At the EV93 level, LaAuGa2 [C2/m] shows a computed band gap of 0.00 eV.
According to GGA-PBEsol, monoclinic BHf2N [P21/m] has an atomic volume of 12.0 A^3/atom.
According to r²SCAN, the (010) surface of Sc2Ni2Zn [Immm] (10.2 Å film) has a N(E) within ~0.2 eV of EF of 0.776 states/eV per atom.
At the PET-OMat-S (machine-learned potential) level, monoclinic Au2Co13Ni12 [Cm] (small pair separation) shows an E_int of the pair (< 0 for attraction) of -0.071 eV.
According to DFT-LDA, the tetragonal PdSr2 (101) surface [I4/mcm] (7.6 Å thick film) (remark: doubtful: the cell's symmetry or starting geometry may have kept it from a lower structure) has a WF of 1.80 eV.
According to r²SCAN, the monoclinic Cl2CsCu2I (100) surface [P21/m] (14.1 Å thick film) has a VBM depth below vacuum of 4.56 eV.
At the SevenNet-0 (machine-learned potential) level, Cd2SnPbPAs3 [P1] shows a formation energy from the elements of -0.05 eV atom⁻¹.
According to HSE06+D3(BJ), an ultrathin sheet of monoclinic GeInS3 [C2/m] (2-layer stack) has a computed band gap of 1.58 eV.
At the GGA-PBEsol level, a Ga atom occupying a Pb lattice site (site 1 of 2) in rhombohedral NbO6Pb2Zr [R3m] (site fraction 1/8) shows a N(E) within ~0.4 eV of EF of 0.308 states/eV per atom.
At the r²SCAN level, a neutral vacancy on the Te sublattice (site 4 of 6) in trigonal Mo2STe3 [P3m1] (36-atom supercell, referenced to the pure elements) (remark: doubtful: it includes the strain energy of another functional's geometry) shows an energy of formation of 2.26 eV.
At the PET-OMAD-S (machine-learned potential) level, orthorhombic Nb3ScTa5 [Imm2] shows a GH of 20.05 GPa, a Hill-averaged Young's modulus of 57.36 GPa, a frequency of the highest optical mode at Γ in the computed cell of 202.6 cm⁻¹, a ΔE_mix vs. I4/mmm ScNb8 and I4/mmm ScTa8 of -2.821 meV/atom, a Poisson's ratio (Hill) of 0.430 and a longitudinal wave speed cL in a polycrystal of 3.605 km/s.
According to rev-vdW-DF2, a Rh atom occupying an In lattice site in cubic In2Pt [Fm-3m] (site fraction 1/16) (remark: doubtful) has a substitution energy of 0.97 eV.
At the GGA-PBEsol level, a Mn atom occupying a Cr lattice site in cubic CrMo3 [Pm-3n] (site fraction 1/8) (remark: doubtful) shows a spin polarisation of the electronic states near the Fermi level of 1.79 %.
At the DFT-LDA level, a neutral vacancy on the Ta sublattice in cubic Ni4RhTa [F-43m] (24-atom supercell, referenced to the pure elements) shows an energy of formation of 5.73 eV.
According to r²SCAN, the cubic Ba2MgO6S (110) surface [Fm-3m] (5.5 Å thick film) has a specific surface energy of 1.09 J/m2.
At the revTPSS level, the cubic AsPtSb (001) surface [P213] (9.3 Å thick film) shows a WF of 4.91 eV.
At the r²SCAN+SOC level, a neutral Cu vacancy (4-fold site) in Cu4GaP10 [R3m] (30-atom cell) shows a N(E) within ~0.4 eV of EF of 0.420 states/eV per atom.
According to GGA-PBEsol, a neutral vacancy on the Te sublattice (site 2 of 3) in triclinic SbSc5Te5 [P-1] (33-atom simulation cell) has a N(E) within ~0.4 eV of EF of 0.473 states/eV per atom.
According to GGA-PBEsol, a neutral vacancy on the Ti sublattice (site 3 of 3) in trigonal Al2C4TaTi5 [P-3m1] (48-atom simulation cell) has a N(E) within ~0.4 eV of EF of 0.377 states/eV per atom.
According to HSE, a Sb atom occupying a Hf lattice site (site 1 of 2) in orthorhombic Hf2O8TiV [Pmmm] (site fraction 1/6) has a N(E) within ~0.4 eV of EF of 0.000 states/eV per atom, a total magnetic moment per cell of 4 Bohr magnetons and a largest local spin magnetic moment μ_spin of 1.517 Bohr magnetons.
At the HISS level, the monoclinic As3Ga2In3P2 (010) surface [Cm] (8.2 Å thick film) (remark: doubtful: it includes the strain energy of another functional's geometry) shows a specific surface energy of 0.68 J/m2.
At the DD-r²SCANH level, monoclinic BrCl2LiMg [P21/m] shows a computed widest DOS gap near the Fermi level EF of 8.049 eV and a computed energy gap between occupied and unoccupied states of 8.049 eV.
According to r²SCAN+rVV10, the cubic Al2OZr3 (001) surface [P4132] (5.5 Å thick film) has a specific surface energy of 2.11 J/m2.
According to HSE, rhombohedral Al2N6NbW3 [R3] has a N(E) within ~0.4 eV of EF of 0.265 states/eV per atom, a GH of 60.12 GPa, a Hill-averaged Young's modulus of 168.0 GPa, a C11 of 405.0 GPa, a C12 of 203.6 GPa and a C13 of 166.7 GPa.